Crystal	Space group	Functional	Result
BaGa2Cl4	P4/mmm	r2SCAN+D3	density 3.10 g/cm³; energy above competing phases 264 meV/atom
NiK₂P₂	Cmcm, no. 63	r2SCAN+rVV10	density 2.95 g/cm³; energy above competing phases 226 meV/atom; cohesive energy 3.12 eV/atom; states at Fermi level 0.65 per eV per atom
HfCdBi	P4/nmm	r2SCAN	density 11.17 g/cm³; cohesive energy 3.41 eV/atom; states at Fermi level 0.396 per eV per atom
Ga₄Zn₄Ca₇	Imm2, no. 44	r2SCAN+rVV10	density 3.69 g/cm³; energy above competing phases 21 meV/atom; cohesive energy 2.69 eV/atom; states at Fermi level 0.52 per eV per atom